DFT-LDA predicts that YGe2SbTe5 in P3m1 (uniaxial [0001] strain of +2.4%) has a strain energy of 2.893 meV/atom and an axial stress under uniaxial loading (tensile positive) of 1.413 GPa.
DFT (PBE) gives a sheet of ZnCaCl4 (biaxially strained in plane by +1.5%) a strain energy of 1.760 meV/atom and a mean in-plane stress (σ_xx + σ_yy)/2 (negative in compression) of 0.562 N/m.
DFT (PBE) gives ZnMg3S2Se2 in I4/mmm (uniaxial [100] strain of +0.75%) a strain energy of 0.317 meV/atom and an axial stress under uniaxial loading (tensile positive) of 0.758 GPa.
DFT (PBE) predicts that TiHfSr2O6 in P4/mmm (+3% (110) biaxial strain) has a strain energy of 24.94 meV/atom and a half-trace of the in-plane stress tensor (compression negative) of 9.395 GPa.
PET-OMat-S (machine-learned potential) predicts that ordered GaP0.5As0.5 in P3m1 (-2% (10-10) biaxial strain) has a strain energy of 8.310 meV/atom and a half-trace of the in-plane stress tensor (compression negative) of -3.050 GPa.
CHGNet 0.3.0 (machine-learned potential) gives MnTi2O4 in Fd-3m (+1.5% uniaxial strain along [110]) a strain energy of 0.258 meV/atom and an axial stress under uniaxial loading (tensile positive) of 0.648 GPa.
SevenNet-l3i5 (machine-learned potential) predicts that a sheet of ordered MoS1.5Se0.5 (biaxially strained in plane by +2%) has a strain energy of 10.41 meV/atom and a mean in-plane stress (σ_xx + σ_yy)/2 (negative in compression) of 2.686 N/m.
DFT (PBE) gives potassium hexahydridoplatinate(IV) (K2PtH6) in Fm-3m (biaxially strained by +2.4% in the (110) plane, cell otherwise fixed) a strain energy of 0.552 meV/atom and a half-trace of the in-plane stress tensor (compression negative) of 0.861 GPa.
SevenNet-l3i5 (machine-learned potential) gives InSc5N6 in C2/m (+0.5% (001) biaxial strain) a strain energy of 0.677 meV/atom and a half-trace of the in-plane stress tensor (compression negative) of 1.819 GPa.
PET-OMAD-S (machine-learned potential) gives BaPCl in Cc (-2% (001) biaxial strain) a strain energy of 3.410 meV/atom and a half-trace of the in-plane stress tensor (compression negative) of -0.921 GPa.
DFT-LDA gives beta-TaNO in P21/c (uniaxial [100] strain of +0.75%) a strain energy of 0.547 meV/atom and an axial stress under uniaxial loading (tensile positive) of 2.530 GPa.
DFT (PBEsol) predicts that B1 lithium bromide ([001]–[110] shear strain: +1.8%) has a strain energy of 0.394 meV/atom and a tangential stress of 0.355 GPa.
GFN1-xTB (tight binding) predicts that Si7Ge3Sn4 in Imm2 (uniaxial [010] strain of +1.5%) has a strain energy of 1.300 meV/atom and an axial stress under uniaxial loading (tensile positive) of 1.038 GPa.
MACE-MPA-0 (machine-learned potential) predicts that magnesium metasilicate (MgSiO3) in C2/m (+3% (100) biaxial strain) has a strain energy of 17.45 meV/atom and a half-trace of the in-plane stress tensor (compression negative) of 8.670 GPa.
PET-OMat-S (machine-learned potential) gives Co3Ti3Ge2Si in P-6 (biaxially strained by +3% in the (10-10) plane, cell otherwise fixed) a strain energy of 26.67 meV/atom and a half-trace of the in-plane stress tensor (compression negative) of 9.860 GPa.
revPBE predicts that PbMgCa2Ge2 in P-4m2 (+2.4% (110) biaxial strain) has a strain energy of 7.828 meV/atom and a half-trace of the in-plane stress tensor (compression negative) of 1.689 GPa.